DFT results

When vacancy-assisted Co migration in HfC [Fm$\bar{3}$m] (replacing hafnium, with a hafnium-site vacancy as its partner) is calculated with optB86b-vdW on r2SCAN geometries, the magnetic moment of Co (at the transition state) is 0.27 μB.

When the solute Co on the (100) surface of Cu [Fm-3m] (unreconstructed, with the step along [011], on the vicinal (9 -1 1) surface with terraces 11.4 Å wide, one Co per 7.6 Å of step, with Co in place of a top-layer Cu atom at the step's foot) is calculated with LDA on rescaled PBEsol geometries, the magnetic moment of Co is 1.1 μB.

When cobalt as a solute on the (111) face of Rh [Fm$\bar{3}$m] (surface: vicinal (332) (unreconstructed), step: B (close-packed, triangular microfacet), terrace width: 12.3 Å, line density: 1 Co/8.0 Å of step, site: substitutional Co_Rh (top layer, step foot)) is calculated with RPBE on rescaled PBEsol geometries, the magnetic moment of Co is 1.9 μB.